Computed values

[transition-state theory on HSE06-D3(BJ)//r2SCAN+rVV10] a-HfO2 with a surface OH coverage of 6.7 per nm², bis(cyclopentadienyl)dimethylhafnium adsorbed on a full inhibitor layer of aniline (bound by aniline + OH* → C6H6N* + H2O; 4.2 per nm²), 1.19 nm² cell, gas at 10 Pa (remark: not checked against measurements; one patch of a glass that a learned potential made; with estimated vibrations): log10 of the equilibrium fractional coverage of the molecular (non-dissociated) precursor state at 250 °C, ignoring its reactions = -7.9
[transition-state theory on optB88-vdW//r2SCAN+rVV10] amorphous Al2O3 with 7.2 OH per nm², reaction O-[C4H12NSi]* + Mo(NMe2)4 → O-Mo(NMe2)3* + [C4H12NSi]NMe2 (Mo(NMe2)4 = tetrakis(dimethylamido)molybdenum) at a full inhibitor layer of bis(dimethylamino)dimethylsilane (bound by SiMe2(NMe2)2 + H* → SiC4H12N* + C2H7N; 1.8 per nm²), less one molecule per cell,, 1.11 nm² cell, gas at 10 Pa (remark: not checked against measurements; from a constrained structure, not a true saddle; its electronic state is in doubt; one patch of a glass that a learned potential made; the slab has a lower form; the true top may be higher; with estimated vibrations): log₁₀ of the net reaction rate per surface site (s⁻¹) at 150 °C, side reactions ignored = -18.8, log₁₀ of the net reaction rate per surface site (s⁻¹) at 250 °C, side reactions ignored = -16.3, log₁₀ of the net reaction rate per surface site (s⁻¹) at 350 °C, side reactions ignored = -14.6
[RPBE] 3-atom Ru cluster on the bare TaC(100) surface, lowest form found, unreacted with the surface (remark: the same calculation in r2SCAN+rVV10 missed its lab check): −E_form per atom of the adsorbed cluster, relative to isolated adatoms (positive = stable) = 0.57 eV, energy cost of splitting off one atom as an isolated adatom = 0.90 eV, E_f/atom, referenced to the bulk metal = 1.19 eV, mean adsorption energy per atom relative to free atoms (positive = exothermic) = 4.79 eV
[PBEsol] perovskite-type CaTiO3 in which lanthanum replaces 1 of the calcium atoms and aluminum replaces 1 of the titanium atoms in 8 formula units, one quasi-random cell, stress-free, space group P1, pseudocubic axes a ≤ b ≤ c (remark: not checked against measurements): lattice parameter along the a axis = 3.801 Å, lattice constant b = 3.804 Å, cell parameter along the c axis = 3.811 Å, formula unit volume V_fu = 55.10 Å^3, average bond angle at anions shared by neighboring octahedra = 155.6 °, greatest deviation of any interaxial angle from 90° = 0.7 °
[transition-state theory with Eckart tunneling on r2SCAN-D4//ωB97X-D3(BJ)] gas-phase ligand-exchange reaction TiF4 + SiH2I2 → TiF3I + SiH2FI (remark: not checked against measurements): log10(k_∞/cm³ molecule⁻¹ s⁻¹) at 100 °C = -23.2, log10(k_∞/cm³ molecule⁻¹ s⁻¹) at 200 °C = -21.3, log10(k_∞/cm³ molecule⁻¹ s⁻¹) at 300 °C = -20.1, log10(k_∞/cm³ molecule⁻¹ s⁻¹) at 400 °C = -19.2
[r2SCAN with semicore states] amorphous InGaZnO4 generated with a cooling rate of 270 K/ps, O atom (bonded to 1 Ga and 3 Zn at 1.83 to 2.08 Å), defect-free, quenched sample 3 (remark: such values missed their lab check; a learned potential made the glass): C_Q(¹⁷O) = -1.75 MHz
[HSE06] amorphous In3GaZn2O8 with an amorphous HfO2 overlayer, O atom (bonded to 3 Hf at 2.04 to 2.15 Å; 4.3 Å into the amorphous HfO2 from the interface) in a stack (remark: one small model of the interface): ground-state intrinsic atomic orbital (IAO) charge on the oxygen atom = -0.78 e
[r2SCAN+rVV10] t-ZrO2 (112) slab in vacuum (P42/nmc, 16 cation layers), indexed on a 3.6 × 3.6 × 5.2 Å cell, bare (remark: not checked against measurements): average bond length d_avg of surface O coordinated to 2 metal atoms = 2.04 Å, mean Bader charge of 2-coordinate oxygen at the surface = -1.26 e, average bond length d_avg of surface O coordinated to 3 metal atoms = 2.13 Å, mean Bader charge of 3-coordinate oxygen at the surface = -1.32 e
[r²SCAN] Pt (Fm-3m), Mg on Pt's site at the coherent twin boundary on (111) (remark: this method missed its lab check): change in fault energy per 1% of sites, estimated for a dilute random solid solution = -2.9 mJ/m²
[scalar-relativistic LDA] two-atom system of uncharged Cs and Lu in free space, lowest electronic state found, head-on collision, by centre-of-mass energy (remark: not checked against measurements): classical turning point at 1000 eV = 0.743 Å, classical turning point at 3000 eV = 0.549 Å
[rev-vdW-DF2] H2O/δ-Ni2Si(100) (Ni-terminated, axes b < a < c): nearest surface Ni distance from adsorbate O = 2.08 Å, longest oxygen-hydrogen bond length in the adsorbate = 0.98 Å
[HSE06 + transition-state theory with a kT/h prefactor] Si dangling bond with two Si and one O back bonds near the interface of Si(001) with a HfO2/SiO2 stack, 0.5 Å into the Si from interface 4, the lower (001) face of Si against SiO2, total charge +1, reaction: Si-H + H on an anion → bare Si + H2 (remark: one path at one site in one model; this method missed its lab check): log10 of the ZPE-corrected reverse rate constant in s⁻¹ at 125 °C = 6.2, log10 of the ZPE-corrected reverse rate constant in s⁻¹ at 400 °C = 9.2
[transition-state theory on HSE06-D3(BJ)//r2SCAN+rVV10] a-SiO2 with a surface OH coverage of 4.1 per nm², reaction [C2H3O2]* + Ru(dmbd)(CO)3 → [C2H3O2]Ru(dmbd)(CO)2* + CO (Ru(dmbd)(CO)3 = tricarbonyl(2,3-dimethylbutadiene)ruthenium) at a full inhibitor layer of acetic acid (bound by AcOH + OH* → C2H3O2* + H2O; 3.4 per nm²), 1.45 nm² cell, gas at 10 Pa (remark: not checked against measurements; one patch of a glass that a learned potential made; the slab has a lower form; with estimated vibrations): E_a for desorption of the gaseous product (Arrhenius, 250 °C) = 0.18 eV, log10 of the desorption rate constant of the gaseous product in s⁻¹ at 250 °C = 10.9
[LDA + Landauer transport] (110) twin boundary in B20 CoSi (remark: the same calculation in r2SCAN missed its lab check on pure metals' clean boundaries; a lower structure may exist; sensitive to the cell, as the crystal has few channels; may not be converged; its magnetic state is unsure): areal resistance = 20.8 fΩ m², mean electron reflectivity = 62.1 %, Landauer conductance per unit area = 0.02983 ×10¹⁵ S/m²
[r²SCAN] interstitial H in amorphous In-Ga-Zn oxide (In:Ga:Zn = 2:1:1), mean over O sites bonded to 3 In + 1 Zn (remark: a learned potential made the glass; not checked against measurements): site energy relative to the O-site mean in charge state +1 = 0.02 eV
[HSE06 on r2SCAN geometries] a-Ga2O3, O atom (bonded to 3 Ga; 3.60 Å from the defect) at interstitial H (charge +1; as a hydroxyl; nearest metals Ga at 2.5 Å, Ga at 2.7 Å, Ga at 2.8 Å, Ga at 2.8 Å and Ga at 2.8 Å) (remark: such values missed their lab check; a learned potential made the glass): C_Q(¹⁷O) = 6.28 MHz
[r2SCAN+rVV10] Au adatom on a free-standing 1H-MoS2 monolayer containing a single top-layer S vacancy, where it lands from below: q_Bader(Au) = 0.12 e, Hirshfeld spin moment of Au = 0.03 Bohr magnetons, total spin moment M_tot = 1 Bohr magnetons, shortest gold–sulfur distance = 2.24 Å
[DD-PBE0 on HSE06 geometries] wurtzite GaN, Ti_Ga center, charge 0, spin 1/2, about Cs symmetry, nucleus: Ga with 4 N at 1.94 to 1.95 Å, 3.2 Å from the atom with the most spin, mean of 2 alike: spin density integrated over the atom's Voronoi cell = 0.005 electrons
[r2SCAN+rVV10] Si(110) with adsorbed H covering the rest of the surface, band of the Si-H stretch of SiH bonded to Ge and two Si (one mode per cell) at the reacting site after the step SiH2Cl* → SiH* + HCl(g) (at two bonded surface atoms (Ge-SiH2Cl and Ge-H)), 1.3 nm² cell (remark: the product may have lower forms): harmonic wavenumber = 2144 cm-1, anharmonic wavenumber estimated from a Morse potential = 2064 cm-1, harmonic wavenumber ν̃ of the deuterated analogue (D instead of H) = 1542 cm-1
[r2SCAN+rVV10//rev-vdW-DF2] the reaction Ti(CH3)2Cp2* → Ti(CH2)(CH3)Cp2* + H* on Si-terminated C54-TiSi2(111) (remark: this method puts whole depositions too far uphill): ΔE_rxn (species adsorbed separately) = -0.59 eV
[r2SCAN + Landauer transport] chlorine at the symmetric [-111] tilt boundary Σ7 (321) of fcc copper, substituting for Cu, 1.05 solute atoms per nm² (remark: this method missed its lab check on pure metals' clean boundaries; may not be converged): increase in resistance-area product over the clean boundary = 0.149 fΩ m², areal resistance = 0.305 fΩ m², mean electron reflectivity = 25.9 %, Landauer conductance per unit area = 0.8483 ×10¹⁵ S/m²
[B2GP-PLYP-D3(BJ)//ωB97X-D3(BJ)] gaseous GaMe3(NH3), name: amminetrimethylgallium (remark: not checked against measurements): vertical ionisation energy (VIE) = 8.77 eV, AIE = 7.75 eV
[HSE06] β-Si3N4 (P6_3/m, #176), Ti_i center, charge 0, spin 1, about Ci symmetry, nucleus: Ti with 6 N at 2.44 to 2.46 Å and 6 Si at 2.71 to 2.81 Å, part of the defect and with the most spin (remark: not checked against measurements; this charge is never the stable one): ⁴⁷Ti quadrupolar coupling constant = 24.8 MHz, asymmetry parameter η = 0.48
[LAK + Boltzmann transport with a constant mean free path] YMgAg (P-62m, #189), r2SCAN structure (remark: the same calculation in r2SCAN missed its lab check; so anisotropic that a polycrystal's value can lie far from the mean): ordinary R_H at 295 K (H ∥ a, low-field limit, negative if electron-like) = 1.40 ×10⁻¹⁰ m³/C, low-field ordinary R_H (295 K, H ∥ c) = 4.14 ×10⁻¹⁰ m³/C, direction-averaged initial slope dρ_H/dB of the ordinary Hall resistivity at 295 K (negative if electron-like) = 2.31 ×10⁻¹⁰ m³/C
[r²SCAN] Nb (Im-3m, #229), unsupported (111) film with a thickness of 2.97 nm, made, 31 atomic layers, 300 K, current along [10-1] (remark: not checked against measurements; a slightly lower magnetic state may exist): width-normalised ballistic conductance for a chemical potential shift of -0.2 eV = 34.3 G₀/nm, width-normalised ballistic conductance for a chemical potential shift of -0.1 eV = 31.0 G₀/nm, width-normalised ballistic conductance for a chemical potential shift of +0.1 eV = 27.1 G₀/nm, width-normalised ballistic conductance for a chemical potential shift of +0.2 eV = 24.2 G₀/nm
[rev-vdW-DF2] Ta_6 on single-layer MoS2, lowest form found, unreacted with the surface (remark: the same calculation in r2SCAN+rVV10 missed its lab check; rests on an intact structure that is metastable against reacting with the surface): −E_form per atom of the adsorbed cluster, relative to isolated adatoms (positive = stable) = 2.73 eV, energy cost of splitting off one atom as an isolated adatom = 3.76 eV, E_f/atom, referenced to the bulk metal = 2.39 eV, mean adsorption energy per atom relative to free atoms (positive = exothermic) = 5.86 eV, ΔE of fission into supported clusters of size 3 and 3 = 4.17 eV
[rev-vdW-DF2] adsorbed cyclo-C(CH2CH3)CH2CH2CHCHCH on the (0001) surface of ruthenium: change in zero-point vibrational energy (ZPVE) upon adsorption = -0.08 eV, net adsorbate charge (Bader partitioning of the electron density) = -0.32 e, Δφ on adsorption at 1.02 nm² per adsorbate = -1.28 eV, highest harmonic vibrational frequency of the adsorbate = 3043 cm-1
[harmonic transition-state theory on optB88-vdW//rev-vdW-DF2] formation of 2 O* from surface-bound O2 on the (111) facet of Ir with an adlayer of 3.1 acetylacetonate ligands per nm², 1.61 nm² cell, acac: acetylacetonate (remark: the same calculation in rev-vdW-DF2 missed its lab check on clean surfaces' barriers; the layer has a lower arrangement that the search missed; the barrier may be far too high, as the path may not begin at the reactant's lowest pose; counts from the reactant's rearranged layer; the top may be too high, as its layer is in a higher form than the reactant's; the search may have missed a lower arrangement of the layer; any barrier to entering the layer is left out): log10(reaction probability per collision from the gas) at 300 °C, site blocking by the layer ignored = 0.0
[LDA] HfO2 (polar orthorhombic Pca2₁) doped with La on 6.25% of the cation sublattice and charge-balanced by vacancies on 1.56% of O sites, (111) film at +1% biaxial strain, one quasi-random Hf30La2O63 cell, single domain, axis 1 the long one and 3 along the polarization as counted from fluorite (remark: not checked against measurements): elastic stiffness coefficient c11 (Voigt notation) = 363 GPa, elastic stiffness coefficient c22 (Voigt notation) = 374 GPa, elastic stiffness coefficient c33 (Voigt notation) = 372 GPa, elastic stiffness coefficient c23 (Voigt notation) = 127 GPa, elastic stiffness coefficient c13 (Voigt notation) = 115 GPa, elastic stiffness coefficient c12 (Voigt notation) = 142 GPa
[r2SCAN+rVV10] B3-type AlN with cation-site occupancies of 8.33% Mg and 8.33% Zr, stress-free, one quasi-random Al40Mg4Zr4N48 cell: effective number of nearest neighbors of N = 3.9, mean interatomic distance from N to its bonded neighbors = 1.917 Å
[ωB97M-V//ωB97X-D3(BJ)] gas-phase dissociation i-C3F7CN → CF3CFCN + CF3, parent molecule: heptafluoroisobutyronitrile (remark: not checked against measurements): BDE at 0 K = 3.48 eV
[r²SCAN] WSi2 (I4/mmm), Cu migration by the vacancy mechanism, on W's site, paired with a vacancy of W: Bader charge on Cu in the most stable configuration = 0.03 e, Cu magnetic moment in the lowest-energy configuration = 0.0 Bohr magnetons, ground-state relaxation volume = -2.6 Å^3, shortest Cu–Si interatomic distance in the most stable configuration = 2.51 Å, shortest Cu–W interatomic distance in the most stable configuration = 3.09 Å